Simulation summary

| Formula | Method | Result |
|---|---|---|
| the gas-phase oxygen transfer NbCp(CO)3 + N2O → NbOCp(CO)3 + N2 | ωB97X-D3(BJ) | r(Nb–O) for the bond formed in the first product 1.74 angstrom; BO_Mayer(Nb–O) of the new bond in product 1 1.98; first product's Hirshfeld charge on niobium 0.49 e |
| protolytic cleavage of a ligand from NbF5 by CH3C(O)OH yielding Nb(CH3C(O)O)F4 and HF in the gas phase | ωB97X-D3(BJ) | r(Nb–O) for the bond formed in the first product 2.13 angstrom; BO_Mayer(Nb–O) of the new bond in product 1 1.13; first product's Hirshfeld charge on niobium 1.08 e; length of the newly formed H–F bond in the second product 0.93 angstrom; H-F Mayer BO (bond formed, product 2) 0.97 |